First-principles data

When Ga6N5As (P31m) is calculated with GFN1-xTB (tight binding) (remark: without LO-TO splitting), the highest optical phonon frequency at Γ is 463 cm-1.
We ran DFT (r2SCAN) on MgLuCuP2 (P3m1) and found that its cell volume per atom is 18.3 Å^3/atom.